Computed values

We ran HSE06 with spin-orbit coupling where it matters, averaged at 300 K, over all directions on α-cadmium diphosphide and found that its ⟨m$_h$*⟩ (HSE06) is 0.62 m0.
We ran HSE06 with spin-orbit coupling where it matters, averaged at 300 K, over all directions on ZnBe2Te3 (space group Imm2) and found that its ⟨m$_h$*⟩ (HSE06) is 0.41 m0.